DFT results

r²SCAN run on interstitial oxygen near the interface between amorphous Al2O3 and bixbyite In2O3(001), 2.7 Å into the amorphous Al2O3 from interface 2, bonded to 1 Al + 1 In + 1 O at charge +2, bonded to 3 Al at charge -2 (remark: one site in one model; a metastable level in HSE06; the glass itself may hold the carrier; its depth differs with its charge; the same calculation in HSE06 missed its lab check) finished: position of the +1/0 defect level above the bixbyite In2O3 valence band maximum = 0.48 eV